formula	space group	system	method	remark	result
tetragonal AgMg₂GaTe₄	I4̄2m, tetragonal	-	a fit to the RPA's screening (on r2SCAN's bands)	-	screening wave vector 1.12 Å⁻¹
tetragonal ordered Mg₀.₂Zn₀.₈Se	I4̄, tetragonal	-	r2SCAN meta-GGA	-	E_f -0.97 eV atom⁻¹
LaCuSi	P63/mmc	(10-12) surface	r2SCAN meta-GGA	-	vacuum work function 3.35 eV
orthorhombic Ca₂IrO₅(101)	Pnma, orthorhombic	-	r2SCAN meta-GGA	perhaps lowered by a distortion	surface energy σ 0.88 J m-2
rhombohedral MgZr₃Co₈(011̄2)	R3m, rhombohedral	-	r2SCAN meta-GGA	-	surface energy σ 2.32 J m-2
monoclinic YBiO₄	P2₁/c, monoclinic	-	r2SCANh	without LO-TO splitting	highest optical phonon frequency at Γ 698 cm^-1
AgZnGaTe3	I-42d	-	r2SCAN+rVV10	-	B_0 50 GPa
Ca2MnTiO6	P21/c	-	r2SCAN+U, quasi-harmonic to first order	-	directionally averaged coefficient of linear thermal expansion α_L at 300 K from r2SCAN+U 8.9 ppm/K; mean linear thermal expansion coefficient from 300 to 1000 K calculated with r2SCAN+U 10.6 ppm/K; mode-averaged Gruneisen parameter ⟨γ⟩ at T = 300 K calculated with r²SCAN+U 1.71; product of volumetric thermal expansion coefficient and isothermal bulk modulus at 300 K (r2SCAN+U) 5.06 MPa/K
tetragonal ordered Mg₀.₅Zn₀.₅O	I4̄2d, tetragonal	-	r2SCAN meta-GGA	-	r2SCAN electronic dielectric constant 3.43
trigonal Lu₂UO₆	P321, trigonal	-	r2SCAN meta-GGA	-	B_0 140 GPa
orthorhombic sodium monophosphide (NaP)	P2₁2₁2₁, orthorhombic	-	Boltzmann equation in r2SCAN	-	relative coherence contribution to the lattice thermal conductivity at 300 K (BTE, r2SCAN) 26.85 %; κ_L anisotropy (max/min) at 300 K from the r²SCAN phonon BTE 1.55; lowest directional κ_L at 300 K (r2SCAN, phonon BTE) 0.89 W/m-K; average relative linewidth ⟨Γ/ω⟩ at 300 K from the r2SCAN phonon Boltzmann equation 4.63 %; orientation-averaged phonon thermal conductivity at 300 K from r²SCAN Boltzmann transport calculations 1.06 W/m-K
β-V2O5	P21/m	(001) surface	r2SCAN+rVV10	-	surface energy σ 0.20 J m-2